Calculated properties

- tungsten disulfide (WS$_{2}$), 2D form, 180°-twisted bilayer, S-on-W stacking: rev-vdW-DF2 ionization potential 5.55 eV